{"compound": "Ruddlesden-Popper Ba2PbO4", "space_group": "I4/mmm", "system": "(001) surface, 13.3 Å film", "method": "DFT (LDA)", "ionization potential [eV]": 3.8}
{"compound": "ordered BaSnHf1.5Zr0.5O6", "space_group": "Cm", "method": "DFT-PBEsol", "density [g/cm³]": 7.736, "mean distance to the nearest neighbour [Å]": 2.152, "lattice constant a [Å]": 8.334, "lattice constant b [Å]": 8.282, "lattice constant c [Å]": 9.261, "β of the conventional cell [°]": 116.7}
{"compound": "V6HgGe", "space_group": "Pm-3", "method": "vdW-DF2", "largest spin moment on one atom [μB]": 0.007}
{"compound": "LaSO", "space_group": "Cmce", "system": "(110) surface, 8.0 Å film", "method": "r2SCAN+D3(BJ)", "ionization potential [eV]": 3.9}
{"compound": "RuRh", "space_group": "C2/m", "system": "(001) surface, 12.3 Å film", "method": "SevenNet-0 (machine-learned potential)", "surface energy [J/m²]": 2.2}
{"compound": "ordered Sn0.5Ge0.5SSe", "space_group": "Pm", "method": "PBE+D3(BJ)", "lattice constant a [Å]": 5.857, "lattice constant b [Å]": 3.630, "lattice constant c [Å]": 6.301, "density [g/cm³]": 5.124, "mean distance to the nearest neighbour [Å]": 2.526, "β of the conventional cell [°]": 90.09}
{"compound": "cubic gallium nitride (110) surface", "system": "t_film = 9.5 Å", "method": "DFT (LDA)", "ionization potential [eV]": 6.1, "observed": "GaN (P63mc): ionisation energy 7.5 eV (p-type; sum of electron affinity and band gap)"}
{"compound": "WGeSi", "space_group": "Cmmm", "method": "PET-MAD-S 1.6 (machine-learned potential)", "volume [Å³ per atom]": 14}
{"compound": "ordered CdS0.5Se0.25Te0.25 (010) surface", "space_group": "Cm", "system": "t_film = 4.3 Å", "method": "DFT-PBEsol", "electron affinity [eV]": 3.6}
{"compound": "Ta2NbC3", "space_group": "I4/mmm", "method": "DFT-PBEsol", "remark": "doubtful: it includes the strain energy of another functional's geometry", "formation energy [eV per atom]": -0.7}
{"compound": "Sn2SiGe3", "space_group": "Imm2", "method": "PET-OMAD-S (machine-learned potential)", "shear modulus (Hill average) [GPa]": 28.73, "Young's modulus (Hill average) [GPa]": 73.67, "Poisson's ratio (Hill average)": 0.282, "Vickers hardness (empirical estimate) [GPa]": 4.338, "longitudinal speed of sound in a polycrystal [km/s]": 4.290, "transverse speed of sound in a polycrystal [km/s]": 2.364}
{"compound": "SnGe5C6", "space_group": "Cm", "method": "DFT (r2SCAN)", "formation energy [eV per atom]": 0.4}
{"compound": "HfMoCN", "space_group": "P3m1", "system": "Ti_Hf center, 1 in every 9 substituted", "method": "DFT-PBEsol", "density of states within about 0.4 eV of the Fermi level [states/eV per atom]": 0.379}
{"compound": "BaNb3O6", "space_group": "Cm", "system": "neutral V_O center, 30-site supercell, all Δμ = 0 relative to the elemental phases", "method": "DFT (LDA)", "remark": "doubtful: it includes the strain energy of another functional's geometry", "formation energy [eV]": 5.9}
{"compound": "TaNb5N6", "space_group": "Cm", "system": "Sn substituting for Nb (site 1 of 5), 1 in 15", "method": "DFT (r2SCAN)", "substitution energy [eV]": 5.5}
{"compound": "ordered Sn0.5Ge0.5O2 (010) surface", "space_group": "P2_1/c", "system": "t_film = 4.7 Å", "method": "PBE0@PBE", "computed band gap [eV]": 4.2}